Computed values

[vdW-DF3-opt1] Cs2PdTe2 (Pbam): calculated band gap = 1.0 eV
[DFT-PBEsol] CoCu6 (R-3m), Ag substituting for Cu (site 1 of 3), 4.17% Ag: density of states within about 0.4 eV of the Fermi level = 0.517 states/eV per atom, spin polarisation near the Fermi level = -36.74 %, net spin moment of the cell = 6.004 μB, largest spin moment on one atom = 1.574 μB
[r2SCAN+SOC] Zr2In9 (P-3m1), Ta substituting for Zr, 1 in 6: substitution energy = 2.2 eV
[r2SCAN+D3(BJ)] TaSn2S3Se3 (P3m1), neutral Ta vacancy, 36-atom cell: mean outward shift of the defect site's first shell of neighbours = 0.037 Å, largest shift of a host atom = 0.137 Å
[EAM (force field)] FeCo5 (P-62m), (10-10) surface, 7.4 Å film: surface energy = 2.2 J/m²
[DFT (r2SCAN)] rinneite (K3NaFeCl6), rubidium on the potassium site, 1 out of 12: net spin moment of the cell = 16 μB, largest spin moment on one atom = 3.619 μB
[DFT (LDA)] FeN4 (110) (P-1), film thickness 7.1 Å (remark: doubtful: it includes the strain energy of another functional's geometry): surface energy = 2.6 J/m²
[hybrid DFT (HSE06)] BaSr3O4 (Pm-3m), arsenic on the oxygen site (next to 6 Sr), 1 out of 16 (remark: doubtful: differences from other cells or methods may come from unequal k-meshes, smearings or other settings): largest spin moment on one atom = 0.354 μB
[DFT (r2SCAN)] Ta10Ge7 (10-10) (P-31m), film thickness 13.4 Å: mean distance to the nearest neighbour = 2.623 Å, distance between the film's outermost nuclei = 12.17 Å, shortest distance between two atoms = 2.535 Å
[DFT-PBEsol] IrRhPd (10-11) (P-3m1), film thickness 9.2 Å: surface energy = 2.4 J/m²
[DFT-PBEsol] BaYB12 (Fm-3m): density of states within about 0.4 eV of the Fermi level = 0.071 states/eV per atom
[hybrid DFT (HSE06)] FePt3Cu2 (Cmmm): calculated band gap = 0.0 eV
[EV93] ErTlSe2 (11-20) (R-3m), film thickness 4.1 Å: electron affinity = 4.7 eV
[hybrid DFT (HSE06)] MgAgSn (I4/mmm), neutral Mg vacancy, 30-atom cell, from the pure elements (remark: doubtful: it includes the strain energy of another functional's geometry): formation energy = 0.8 eV
[MS-B86bl] BaTiO3 (C2221), platinum on the titanium site (site 1 of 2), 1 out of 6 (remark: doubtful: it includes the strain energy of another functional's geometry): substitution energy = 8.1 eV
[DFT (r2SCAN)] Sr2Ca6IrPd (Fm-3m), neutral strontium-site vacancy, 30-atom cell, chemical potentials of the pure elements: formation energy = 0.7 eV
[MS0] SrIr4In6 (001) (I-42m), film thickness 5.0 Å: work function = 4.3 eV
[hybrid DFT (HSE06)] VPd12 (Im-3), zinc on the palladium site, 1 out of 24: density of states within about 0.4 eV of the Fermi level = 0.692 states/eV per atom
[DFT (r2SCAN)] YScPd (P-62m), (10-10) surface, 6.1 Å film: density of states within about 0.2 eV of the Fermi level = 1.573 states/eV per atom
[hybrid DFT (HSE06)] LaPtSbO6 (P312), neutral platinum-site vacancy, periodic cell with 54 atoms: calculated widest gap near the Fermi level = 3.256 eV, calculated gap between filled and empty levels = 0.127 eV, net spin moment of the cell = 4 μB, largest spin moment on one atom = 0.311 μB
[DFT-PBEsol] Ta4Rh5, film, in (100) orientation,, thickness ≈ 8 Å, indexed as {110} in the underlying cubic cell, Cu substituted for the outermost Rh: mean distance to the nearest neighbour = 2.624 Å, height between the outermost atoms = 6.596 Å, distance from a replaced site to the nearest atom of the rest of the film = 2.604 Å
[hybrid DFT (HSE06)] LaPt6Ge3Si (P-6m2), neutral platinum-site vacancy (4-fold site), periodic cell with 33 atoms: density of states within about 0.4 eV of the Fermi level = 0.293 states/eV per atom
[SOGGA11] ZrTiFe2H2 (C2/m): formation energy = -0.3 eV per atom
[DFT (r2SCAN)] Sn2GeSi5 (P3m1), antimony on the germanium site (site 2 of 2), 1 out of 6: calculated gap between filled and empty levels = 0.000 eV